Simulation summary

## Sr2CN2H2 [P-3m1]
mTASK results
hole effective mass mh* harmonically averaged over directions: 1.795 m_0